We ran GGA-PBEsol on a (11-20)-oriented surface of ordered Mg0.5Zn0.5O (#156) (9.8 Å slab) and found that its avg. NN distance rNN is 1.929 Å, its slab thickness d between the centres of the outermost atoms is 8.235 Å and its shortest interatomic distance d_min is 1.870 Å.
When a (100)-oriented surface of FeB-type zirconium monogermanide (14.0 Å slab) is calculated with GGA-PBEsol, the avg. NN distance rNN is 2.658 Å, the slab thickness d between the centres of the outermost atoms is 12.31 Å and the shortest interatomic distance d_min is 2.591 Å.